Computed values

formula, symmetry, case, functional, result
HgCdMg2Te4, "Cm, monoclinic", under biaxial strain of -1% in the (010) plane, PBE, maximum distance from Hg to its first-shell neighbors 2.874 Å; out-of-plane strain ε⊥ for the (010) orientation 0.894 %
HgCd2MgSe4, "Pmm2, orthorhombic", uniaxial strain ∥ [010]: -1.5%, PBE, maximum distance from Hg to its first-shell neighbors 2.705 Å; mean transverse normal strain 0.504 %
BeHgZn2Te4, Pm, +1.5% biaxial strain in the (001) plane, PBEsol, maximum distance from Hg to its first-shell neighbors 2.788 Å; out-of-plane strain ε⊥ for the (001) orientation -1.159 %
HgCdPCl, "Pmm2, orthorhombic", under biaxial strain of +2.4% in the (010) plane, PBE, maximum distance from Hg to its first-shell neighbors 2.438 Å; out-of-plane strain ε⊥ for the (010) orientation -0.607 %